When Ga-site Co in ZnInGaO4 (IGZO) (space group No. 160) (ordered structure, neutral defect, 2 unpaired electrons, defect concentration 1 × 10²⁰ cm⁻³, directionally averaged) is calculated with PBEsol (partly with r²SCAN force constants) + T-matrix and Boltzmann transport (remark: the same calculation in r2SCAN missed its lab check; leaves out scattering by the defect's spin or reorientation; the real, disordered material conducts heat much less well), the phonon heat conductivity at a temperature of 200 K is 39.5 W m⁻¹ K⁻¹, the phonon heat conductivity at a temperature of 400 K is 15.9 W m⁻¹ K⁻¹ and the phonon heat conductivity at a temperature of 600 K is 9.89 W m⁻¹ K⁻¹.

We ran PBEsol ΔSCF on r²SCAN+rVV10 geometries on a surface Ru atom (bonded to 6 Al and 4 Ru, and to O and C of the adsorbate; 0.1 Å above the adsorbate-free surface's top heavy atom; one of 2 alike) beside reacted Cr(CO)6 (split into C5CrO5 (on Al and Ru) and CO (on Al and Ru)) on bare RuAl (110) substrate (θ = 1.00 nm⁻²) (remark: its lab check passed, but had no case like this; its calibration, in a metal, may not carry over; other products may be lower) and found that its binding energy Eb of the ruthenium 3d5/2 level with respect to the Fermi energy after calibration to one experimental line is 278.91 eV.

When the band of the Si-O stretch of OH bonded to Si (mixed with the motion of the slab's own bonds; the lower in wavenumber of 2 such; 2 modes per cell) at the reacting site before the step O-H* + O-HfCl3* → (O)2HfCl2* + HCl (earlier: HfCl4 binds at O-H and loses Cl as HCl) on SiO2 (amorphous, surface OH: 4.1 nm⁻²) (cell area 1.5 nm²) is calculated with rev-vdW-DF2 (remark: one small patch, and a learned potential made the glass), the average interatomic distance in the bonds that stretch is 1.623 Å.

When the etch step *PtCl3 + *Cl → PtCl4(g) (the Pt is an adatom, and takes Cl from the terrace) on Pt(111) with 3.7 Cl/nm² on the terrace (1.07 nm² surface cell) is calculated with rev-vdW-DF2//r²SCAN+rVV10 (remark: not checked against measurements; its electronic state is in doubt), the reaction energy excluding product desorption is 0.06 eV and the reaction energy to the adsorbed product in its lowest form found is -0.12 eV.

When the silicon nitride wet-etch step in which two HF molecules cleave the Si-N bond of the model cluster Si(NHSiH3)2F-NHSiH3 in water (explicit solvation by 3 extra waters, 1 molar etchant in preassociated form, associative channel) is calculated with ωB97M-V/SMD//B3LYP-D4 (remark: this method missed its lab check), the reactant-complex free energy at 25 °C, referenced to the free reactants is 39.3 kJ mol⁻¹, the first transition-state free energy referenced to the reactants at infinite separation (silicon–fluorine bond formation, 25 °C) is 44.9 kJ mol⁻¹, the relative free energy ΔG of the adduct IM1 at 25 °C (separated reactants taken as zero) is -11.1 kJ mol⁻¹, the free energy of intermediate 2 (an adduct) with respect to the isolated reactants at 25 °C is -2.5 kJ mol⁻¹, the G(TS2) − G(separated reactants) for the Si–N bond-breaking step at 25 °C is 10.7 kJ mol⁻¹ and the Gibbs free energy of the product complex relative to the separated reactants at 25 °C is -63.1 kJ mol⁻¹.

We ran HSE06 ΔSCF on r²SCAN+rVV10 geometries on a C atom (in a molecule with no bond to the surface; bonded to H and 2 C; one of 2 alike) of intact adsorbed thiophene on a-Al2O3 functionalized with OH at 7.2 groups/nm² (θ = 0.90 nm⁻²) (remark: its lab check passed, but had no case like this; one small patch, and a learned potential made the glass; the surface is metastable, as it has a lower form; a bond of the surface opens) and found that its C 1s core-level binding energy (CLBE, from the surface's pre-adsorption vacuum level, aligned to one measured peak) is 289.65 eV.

We ran harmonic transition-state theory on r²SCAN+rVV10//rev-vdW-DF2 on Al(CH3)Cl2(a) → AlCl2(a) + CH3(a), IrAl(110), Al/Ir termination (remark: the same calculation in rev-vdW-DF2 missed its lab check on barriers; an earlier saddle may be higher; only an estimate, as no saddle converged) and found that its log10 of the forward rate constant in s⁻¹ at 200 °C is 12.1, its log10 of the forward rate constant in s⁻¹ at 300 °C is 12.1, its log10 of the forward rate constant in s⁻¹ at 400 °C is 12.1, its log10 of the site-normalized backward rate constant in s⁻¹ at unit coverages, 300 °C is 9.8 and its log10 of the reactive sticking coefficient at 300 °C is 0.0.

We ran LAK on r²SCAN geometries on an O atom (neighbours Zn at 1.91 Å (which has 4 O), In at 2.17 Å (6 O), In at 2.21 Å (6 O), In at 2.23 Å (6 O); 2.35 Å from the defect) at interstitial H (charge 0; as H on metal; nearest metals Zn at 2.0 Å, In at 2.2 Å, Zn at 2.6 Å, In at 2.8 Å and In at 3.1 Å) in a-InGaZnO (In:Ga:Zn = 4:1:1) (remark: a learned potential made the glass; the structure isn't a minimum in HSE06; this form is never the stable one in HSE06) and found that its A_iso(¹⁷O) is -31.0 MHz, its principal ¹⁷O HFCC (smallest in magnitude) is -17.9 MHz, its ¹⁷O hyperfine principal value (intermediate in magnitude) is -18.2 MHz and its principal value of A(¹⁷O) with the largest magnitude is -56.7 MHz.

We ran LDA on the AbC/AcB structure of antiparallel (AP) bilayer PtSe2 (out-of-plane pressure of 1 GPa, stacking labeled bottom to top, anions in uppercase) (remark: not checked against measurements) and found that its spacing of the atomic planes bounding the van der Waals gap is 2.557 Å, its electrostatic potential difference (vacuum above minus vacuum below) is 120.0 mV, its rigid-layer shear mode frequency is 22.7 cm^-1, its rigid-layer compressional mode frequency is 37.3 cm^-1 and its average electrostatic potential at the top-layer atoms relative to the bottom-layer atoms is 104.3 mV.

We ran PBEsol + a Boltzmann size-effect model on L21 InCu2Sc (orientation-averaged, single crystal, diffuse surface scattering (p = 0)) (remark: not checked against measurements; its bulk resistivity comes from a calculation that missed its lab check) and found that its thin-film resistivity at 295 K and 5 nm thickness is 27.3 μΩ·cm, its thin-film resistivity at 295 K and 10 nm thickness is 20.7 μΩ·cm, its thin-film resistivity at 295 K and 20 nm thickness is 17.3 μΩ·cm and its thin-film resistivity at 295 K and 50 nm thickness is 15.2 μΩ·cm.

When Si-site Ni in 3C-carborundum (charge state -1, 3 unpaired electrons, free-carrier scattering neglected, defect concentration 1 × 10²⁰ cm⁻³) is calculated with PBEsol (partly with r²SCAN force constants) + T-matrix and Boltzmann transport (remark: the same calculation in r2SCAN missed its lab check on dopants that give free carriers; leaves out scattering by the defect's spin or reorientation; from a small supercell, whose images affect the defect strongly), the average phonon-defect scattering rate at 2 THz due to the mass difference only is 0.099 ns⁻¹, the average phonon-defect scattering rate at 3 THz due to the mass difference only is 0.62 ns⁻¹, the average phonon-defect scattering rate at 4 THz due to the mass difference only is 2.7 ns⁻¹, the average phonon-defect scattering rate at 6 THz due to the mass difference only is 41 ns⁻¹, the average phonon-defect scattering rate at 8 THz due to the mass difference only is 89 ns⁻¹ and the average phonon-defect scattering rate at 12 THz due to the mass difference only is 40 ns⁻¹.

When the silicon vacancy at the full screw dislocation in Si (elemental silicon) (space group No. 227) (Burgers vector 1/2⟨110⟩, line along ⟨110⟩, core structure: glide set, reconstructed with a double period, one defect per 15.4 Å of line) is calculated with r²SCAN (remark: this method missed its lab check; the clean core has a lower form), the Eb to the dislocation (q = 0, Eb > 0 attractive) is 2.45 eV.

We ran HSE06 (partly with r²SCAN force constants) + T-matrix and Boltzmann transport on Mg-site B in MgO (magnesium monoxide) (q = +1, B relaxed off-site, no electron–phonon scattering, defect density 1e20 cm⁻³) (remark: the same calculation in r2SCAN missed its lab check on dopants that give free carriers; the defect's scattering is probably a little low) and found that its decrease in the lattice contribution to the thermal conductivity at room temperature is 25 % and its 1/κ_defective − 1/κ_pristine at room temperature is 6.1 m K/kW.

When MoO2Cl2 adsorbed on a full inhibitor layer of ethanol (bound by EtOH → C2H5O* + ½ H2; 4.7 per nm²) on clean copper (111) surface (1.48 nm² supercell) is calculated with r²SCAN+rVV10 (remark: not checked against measurements; the inhibitors move aside, over an unknown barrier), the energy change on adsorption of the intact molecule (negative if bound) is -2.03 eV.

We ran RPBE//rev-vdW-DF2 on AlBr3* on Mo(111) (remark: the same calculation in rev-vdW-DF2 missed its lab check; some starts fell apart, so it may be short-lived) and found that its adsorption energy ΔE_ads (exothermic negative) is -3.06 eV and its formation energy relative to Al(s), HBr(g) and H2(g) is -5.97 eV.

We ran optB88-vdW//r²SCAN+rVV10 on the reaction MoOF4 → MoOF3* + F* on clean ruthenium (0001) surface (1.01 nm² supercell) (remark: not checked against measurements) and found that its energy change of reaction from isolated reactants to adsorbed products is -2.05 eV.

When the midpoint of the slip by 1/3[1-100] on (0001) in a random hcp Ru0.75Re0.25 alloy (without segregation) is calculated with r²SCAN (remark: rough), the expansion normal to the fault plane is 0.11 Å.

We ran HSE06 (relaxed in HSE06) on an O vacancy in amorphous In-Ga-Zn oxide (In:Ga:Zn = 2:1:3) (162-atom sample no. 7) (remark: a learned potential made the glass; not checked against measurements) and found that its Em (long-range, from the deepest site), q = +2 is 1.48 eV.

When a Ga atom (bonded to 4 O; 3.84 Å from the defect) at an O vacancy holding one H (charge +1; as H on metal; the missing O was bonded to 3 Ga; nearest metals Ga at 1.7 Å, Ga at 2.0 Å, Ga at 2.7 Å, Zn at 3.2 Å and Zn at 3.2 Å) in non-crystalline Ga-Zn oxide of metal composition Ga:Zn = 1:1 is calculated with LAK on r²SCAN geometries (remark: such values missed their lab check; a learned potential made the glass), the ⁷¹Ga QCC (C_Q) is 18.8 MHz.

We ran HISS + transition-state theory with a kT/h prefactor on an O vacancy near the interface between amorphous Al2O3 and bixbyite In2O3(001), Al2O3 on top (1.9 Å into the amorphous Al2O3 from interface 2, total charge +1, reaction: H in the O vacancy → the vacancy + H on a nearby anion) (remark: one path at one site in one model; not checked against measurements) and found that its order of magnitude, log10(k/s⁻¹), of the forward rate with zero-point vibrational energy correction at 125 °C is -18.4 and its order of magnitude, log10(k/s⁻¹), of the forward rate with zero-point vibrational energy correction at 400 °C is -5.4.

We ran rev-vdW-DF2 on the elementary step *SiBrCl2 → *SiBrCl + *Cl on the Si/Ti-terminated (131) facet of TiSi2 (C54 structure, a < b < c) (remark: this method missed its lab check) and found that its Ea from the adsorbed reactant is 0.17 eV.

When wurtzite Al0.67Sc0.33N with La on 8.33% of the cation sites ((0001) film at +3% biaxial strain, one quasi-random Al28Sc16La4N48 cell) is calculated with r²SCAN+rVV10 (remark: not checked against measurements), the open-circuit LA velocity along c, vL^D is 7.83 km s⁻¹.

We ran r²SCAN+rVV10//rev-vdW-DF2 on the reaction 1/2 Ir(s) + H2O2(g) → 1/2 IrO2(s) + H2O(g) (remark: not checked against measurements) and found that its electronic contribution to the reaction energy is -2.63 eV, its reaction Gibbs energy at 200 °C with all gaseous species at partial pressures of 1 bar is -2.50 eV, its reaction Gibbs energy at 300 °C with all gaseous species at partial pressures of 1 bar is -2.47 eV and its reaction Gibbs energy at 400 °C with all gaseous species at partial pressures of 1 bar is -2.43 eV.

When the gas-phase dissociative ionization e⁻ + YCl3(OMe2) → YCl2(OMe2) + Cl⁺ + 2 e⁻ is calculated with r²SCAN-D4//ωB97X-D3(BJ) (remark: not checked against measurements), the thermochemical threshold at 0 K is 18.62 eV.